Computed values

1. Rb2CrCl5 in No. 123: r2SCAN+U+rVV10 occupation n_4p per Rb atom 6.0, barycentre of the filled part of the Rb 4p band referenced to the valence band edge Ev -8.78 eV, occupation n_3d per Cr atom 4.5, barycentre of the filled part of the Cr 3d band referenced to the valence band edge Ev -2.21 eV, occupation n_3p per Cl atom 5.6, barycentre of the filled part of the Cl 3p band referenced to the valence band edge Ev -1.62 eV
2. YRhSn in Pnma: r2SCAN DOS at EF with SOC 0.52 per eV per atom
3. CaScZn10 in No. 47: r2SCAN magnitude of e²qQ/h at the Sc site 8.02 MHz, Sc NQR frequency ν_NQR (highest line) 1.68 MHz
4. Ag2RhF5 in Cmcm: r2SCAN band gap pressure coefficient 11.7 meV/GPa, computed volumetric deformation potential of the energy gap -0.67 eV, computed derivative of the smallest direct gap with respect to ln V -1.22 eV, bulk modulus B 56.9 GPa
5. C19H16ClNO in No. 2: r2SCAN+rVV10 distance to the convex hull 224 meV per atom, E_coh per atom 5.13 eV/atom, volumetric mass density 1.43 g/cm^3
6. CaIrCuSi2 in No. 119: r2SCAN elastic constant C11 210 GPa, elastic constant C12 70.8 GPa, elastic constant C13 90.1 GPa, elastic constant C33 203 GPa, elastic constant C44 74.2 GPa, elastic constant C66 34.0 GPa
7. Ni2Cu3Ga8 in No. 65: r2SCAN real part ε1 of the complex permittivity for 633 nm light -0.41, imaginary dielectric function ε2(633 nm) 19
8. Rb3Ca2MgCl9 in No. 164: r2SCAN+rVV10 distance to the convex hull 12 meV per atom, E_coh per atom 3.89 eV/atom, volumetric mass density 2.67 g/cm^3
9. B33 HfPt in No. 63: r2SCAN mean Hf Bader volume 13.1 Å^3, mean Pt Bader volume 24.2 Å^3
10. Ca2YScS4 in No. 10: r2SCAN resistivity × MFP, worst axis 24.8 ×10⁻¹⁶ Ω m²
11. PaO2F in P3m1: r2SCAN CBM effective mass 20.00 m_e
12. TiTa2 in No. 136: r2SCAN N_3d(EF) of Ti in states/(eV·Ti atom) 1.00, N_5d(EF) of Ta in states/(eV·Ta atom) 0.85
13. Pa2Se4I in No. 46: r2SCAN+rVV10 total magnetic moment per atom 0.14 Bohr magnetons per atom
14. IrPTe in No. 31: r2SCAN CBM effective mass 0.52 m_e
15. CsCu4Se3 in No. 123: r2SCAN real part ε1 of the complex permittivity for 633 nm light 5.5, imaginary dielectric function ε2(633 nm) 1.5
16. Hg3SnTe2Cl6 in No. 12: r2SCAN+rVV10 shifted to the HSE06 gap static index of refraction (electronic only) 2.35, optical dielectric constant 5.50, index of refraction n for 589 nm light 2.55, birefringence in the long-wavelength limit 0.422, birefringence value (Δn) at λ = 589 nm 0.566, νd 7.6